At the HSE06 ΔSCF on r²SCAN geometries level, a complex of a substitutional Mg impurity at the Ga site and a substitutional Sn impurity at the Ga site in beta-gallium(III) oxide (charge 0, on the Ga site with 6 O at 1.94 to 2.07 Å, atom: Mg with 6 O at 1.99 to 2.17 Å, part of the defect) (remark: such values missed their lab check, which had only other elements; the frozen core may make Mg's shifts 10 to 20% too large) shows a Mg 2p BE shift referenced to the magnesium-on-gallium defect with charge -1 of 0.46 eV.